First-principles data

| Crystal | Space group | Method | Isochoric specific heat at 298 K [J/(g K)] |
|---|---|---|---|
| MgCdSeS | R3m | r2SCAN+rVV10 | 0.372 |
| BeO (beryllium oxide) | P6₃/m | r2SCAN | 1.04 |
| Cd₂OS | Cmc2₁ | r2SCAN | 0.329 |
| demicheleite-(Cl) (bismuth sulfochloride) | - | r2SCAN+rVV10 | 0.255 |
| Rh₂(SeO₃)₃ | P6₃/m | r2SCAN | 0.442 |
| C₁₀H₁₂S₄ | P1̄ | r2SCAN+rVV10 | 1.05 |
| OsSbTe | P2₁/c | r2SCAN | 0.162 |
| CuAlTeSe | I2₁2₁2₁ | r2SCAN | 0.313 |
| Ba2Ca2Sb2O | I4/mmm | r2SCAN+rVV10 | 0.271 |
| In₂SbP | I4̄2d | r2SCAN+rVV10 | 0.244 |
| La₂TeF₄ | R3̄m | r2SCAN | 0.332 |
| CsHoZnTe3 | Cmcm | r2SCAN+rVV10 | 0.196 |